Calculated properties

r2SCAN on r2SCAN+rVV10 geometries gives a surface Si atom (bonded to 4 O, and to O of the adsorbate; 3.2 Å below the adsorbate-free surface's top heavy atom) beside intact adsorbed AlMe2(OiPr) on non-crystalline SiO2 carrying 4.1 Si-CH3 terminations per nm² of surface (0.69 nm⁻² coverage) (remark: one small patch, and a learned potential made the glass) a Q_Bader of Si (ground state) of 3.24 e and a QTAIM charge of Si in the presence of the core hole, including the hole's charge of 3.42 e.